interstitial O near the interface of orthorhombic Hf0.5Zr0.5O2(100) on amorphous SiO2, 0.1 Å into the orthorhombic Hf0.5Zr0.5O2 from interface 1, bonded to 2 Hf + 1 Zr at charge +1, bonded to 1 Hf + 1 Si + 1 Zr at charge -2; HSE06 hybrid DFT (remark: one site in one model; the defect moves or rebonds away from this site; this method missed its lab check; includes rebonding); vertical +1 → 0 transition level above the valence band maximum of orthorhombic Hf0.5Zr0.5O2: 3.74 eV; structural relaxation energy after vertical charging, q = +1 to q = 0: 1.97 eV; offset ΔQ of the potential energy minima in the configuration coordinate diagram, +1/0: 13.3 amu^½ Å